{"compound": "I6 K1 La1 Tl2", "space_group": "R3", "method": "GGA-PBEsol", "frequency of the lowest Γ-point optical mode (negative values denote imaginary frequencies) [cm^-1]": 21.05, "mean electronic dielectric constant ε_∞": 4.225, "directionally averaged long-wavelength refractive index": 2.055, "refractive index difference n_e − n_o": -0.029}
{"compound": "Ca2 Ga1 I1 O6", "space_group": "R3", "method": "HSE", "frequency of the lowest Γ-point optical mode (negative values denote imaginary frequencies) [cm^-1]": 100.6}